Sc₃Co₂In₄ in P6̄, No. 174 was studied in r2SCAN+DMFT at 600 K with a fixed double counting (remark: with mostly assumed scattering), where its κ_e(600 K) from paramagnetic DMFT equals 14.1 W/mK.

CoRu4Si in P4/mmm was studied in r2SCAN+DMFT at 600 K with a fixed double counting (remark: with mostly assumed scattering), where its κ_e(600 K) from paramagnetic DMFT equals 52.3 W/mK.